Compound, Symmetry, System, Theory, Result
cubic NbNiSi, F-43m, "(110) surface plane, 6.0 Å film", PBE, WF 4.50 eV
monoclinic ordered In0.5Ga0.5N, Cm, "(010) surface plane, 8.4 Å film", PBEsol, electron affinity χ 4.74 eV
monoclinic ordered Ge0.75Sn0.25, P2_1/m, "(010) surface plane, 8.2 Å film, hydrogen-capped", PBEsol, electron affinity χ 3.56 eV
AgCuS, Cmcm, -, LDA, calculated ε(lowest unoccupied) − ε(highest occupied) 0.184 eV